Task: estimate the DFT (r2SCAN) result for CuInZrSe2S (space group Cmcm).
Answer: strongest IR peak position 107 1/cm, intensity of the strongest infrared line 1028 km/mol, total infrared intensity 3432 km/mol and highest longitudinal-optic (LO) polar mode frequency 297 1/cm

Task: estimate the r2SCAN and PBEsol+U result for Sr2Ag2NiO2Se2 (space group I4/mmm).
Answer: strongest IR peak position 325 1/cm, intensity of the strongest infrared line 1213 km/mol, total infrared intensity 3993 km/mol and highest longitudinal-optic (LO) polar mode frequency 464 1/cm

Q: What does r2SCAN and HSE06 give for PdF2 (space group Pa-3)?
A: The strongest IR peak position is 348 1/cm, the intensity of the strongest infrared line is 436 km/mol, the total infrared intensity is 689 km/mol and the highest longitudinal-optic (LO) polar mode frequency is 460 1/cm.

Q: What does r2SCAN+rVV10 and r2SCAN give for SrYScTe4 (space group P2/m)?
A: The strongest IR peak position is 143 1/cm, the intensity of the strongest infrared line is 867 km/mol, the total infrared intensity is 2389 km/mol and the highest longitudinal-optic (LO) polar mode frequency is 242 1/cm.

Q: What does DFT (r2SCAN) give for RbBe2P3O10 (space group C2/c)?
A: The strongest IR peak position is 678 1/cm, the intensity of the strongest infrared line is 1508 km/mol, the total infrared intensity is 10891 km/mol and the highest longitudinal-optic (LO) polar mode frequency is 1307 1/cm.

Q: What does DFT (r2SCAN) give for KAlAs2O7 (space group P-1)?
A: The strongest IR peak position is 904 1/cm, the intensity of the strongest infrared line is 878 km/mol, the total infrared intensity is 6323 km/mol and the highest longitudinal-optic (LO) polar mode frequency is 1000 1/cm.

Q: What does DFT (r2SCAN) give for RbScS2 (space group R-3m)?
A: The strongest IR peak position is 210 1/cm, the intensity of the strongest infrared line is 1734 km/mol, the total infrared intensity is 2035 km/mol and the highest longitudinal-optic (LO) polar mode frequency is 369 1/cm.

Q: What does DFT (r2SCAN) give for Ba2PdZrO6 (space group Fm-3m)?
A: The strongest IR peak position is 514 1/cm, the intensity of the strongest infrared line is 8372 km/mol, the total infrared intensity is 14544 km/mol and the highest longitudinal-optic (LO) polar mode frequency is 698 1/cm.

Task: estimate the r2SCAN+U and HSE06 result for GaVO3 (space group P21/m).
Answer: strongest IR peak position 444 1/cm, intensity of the strongest infrared line 830 km/mol, total infrared intensity 3324 km/mol and highest longitudinal-optic (LO) polar mode frequency 777 1/cm

Task: estimate the DFT (r2SCAN) result for BeZnSn2As4 (space group I-4).
Answer: strongest IR peak position 451 1/cm, intensity of the strongest infrared line 510 km/mol, total infrared intensity 1554 km/mol and highest longitudinal-optic (LO) polar mode frequency 502 1/cm

Q: What does DFT (r2SCAN) give for chalcopyrite ZnGeAs2 (space group I-42d)?
A: The strongest IR peak position is 272 1/cm, the intensity of the strongest infrared line is 277 km/mol, the total infrared intensity is 537 km/mol and the highest longitudinal-optic (LO) polar mode frequency is 283 1/cm.

Task: estimate the DFT (r2SCAN) result for MgV2O6 (space group Amm2).
Answer: strongest IR peak position 318 1/cm, intensity of the strongest infrared line 2597 km/mol, total infrared intensity 8601 km/mol and highest longitudinal-optic (LO) polar mode frequency 1106 1/cm